Simulation summary

We ran r2SCAN meta-GGA on La2Pd3AuSn4 (P-4m2) and found that its position of the reflectivity dip is 450 nm and its dip reflectivity R_dip is 37 %.
We ran r2SCAN meta-GGA on Sc6CN2 (C2/m) and found that its C11 is 144 GPa, its C12 is 57.6 GPa, its C13 is 84.5 GPa, its C22 is 242 GPa, its C23 is 34.9 GPa and its C33 is 178 GPa.
When Zn3Hf (P6_3/mmc) is calculated with r2SCAN meta-GGA (remark: elastically unstable), the C11 is 122 GPa, the C12 is 148 GPa, the C13 is 79.9 GPa, the C33 is 198 GPa and the C44 is 45.3 GPa.
We ran r2SCAN+U+rVV10 shifted to the HSE06 gap on FeCrO2F2 (Pmm2) and found that its n_∞ is 1.94, its electronic contribution to the dielectric constant is 3.77, its 589 nm refractive index is 2.00, its optical anisotropy Δn in the long-wavelength limit is 0.228, its birefringence at a wavelength of 589 nm is 0.266 and its V-number is 22.
We ran r2SCAN meta-GGA on TlPd6V (P4/mmm) and found that its electron occupation of the 3d subshell per vanadium atom is 3.6, its occupied V 3d band centre relative to E_F is -1.95 eV, its electron occupation of the 4d subshell per palladium atom is 9.3, its occupied Pd 4d band centre relative to E_F is -2.73 eV, its electron occupation of the 6s subshell per thallium atom is 1.4 and its occupied Tl 6s band centre relative to E_F is -6.80 eV.
When Fe2Zr2Sc3 (C2/m) is calculated with r2SCAN meta-GGA, the average net Bader charge per Sc atom is 1.19 e, the average net Bader charge per Zr atom is 0.40 e and the average net Bader charge per Fe atom is -2.19 e.
When OsMn2BiO8 (Cmmm) is calculated with r2SCAN+U, the net magnetization is 0.0 μB/atom.
When Ni7Hf2 (C2/m) is calculated with r2SCAN meta-GGA, the PDOS(E_F) of hafnium 5d orbitals per eV per atom of Hf is 0.57 and the PDOS(E_F) of nickel 3d orbitals per eV per atom of Ni is 0.72.
We ran r2SCAN+rVV10 on RbAtBr4 (C2/c) and found that its cell volume per atom is 36 Å³/atom.
We ran r2SCAN+rVV10 on AuRbBr6 (P-1) and found that its hole effective mass at 17° from the b axis is 1.5 mₑ, its hole effective mass at 21 degrees from the direction perpendicular to the bc plane is 1.8 mₑ and its hole effective mass at 21 degrees from the crystallographic c direction is 4.2 mₑ.
We ran r2SCAN meta-GGA on Al2Rh4FeSc (P4/mmm) and found that its V_zz(Sc) is 0.26 ×10²¹ V/m², its EFG asymmetry parameter η at the Sc site is 0.00, its abs(C_Q) for Sc is 1.41 MHz, its highest nuclear quadrupole resonance frequency of scandium is 0.301 MHz, its V_zz(Fe) is 2.72 ×10²¹ V/m² and its EFG asymmetry parameter η at the Fe site is 0.00.
We ran r2SCAN+rVV10 on C17H17NO (P2_1) and found that its hull distance is 154 meV atom⁻¹, its cohesive energy (E_coh) is 5.04 eV per atom and its volumetric mass density is 1.29 g/cc.
We ran r2SCAN shifted to the HSE06 gap with spin–orbit coupling on SnPb2Rb3Cl9 (P-3m1) and found that its n_∞ is 2.05, its electronic contribution to the dielectric constant is 4.21, its 589 nm refractive index is 2.21, its optical anisotropy Δn in the long-wavelength limit is 0.002, its birefringence at a wavelength of 589 nm is 0.020 and its direct absorption edge (α = 1 μm⁻¹) is 1.30 eV.
When CrGaPt2O8 (Cmmm) is calculated with r2SCAN meta-GGA, the average interband dielectric loss factor ε″ over the 800–2500 nm band is 7.1.
When OsAc2NaO6 (P2_1/c) is calculated with r2SCAN meta-GGA, the E_form is -2.7 eV per atom.
When RhNiCo6 (Amm2) is calculated with r2SCAN meta-GGA, the distance between nearest cobalt atoms is 2.46 Å, the shortest Co–Ni distance is 2.46 Å and the shortest Co–Rh distance is 2.53 Å.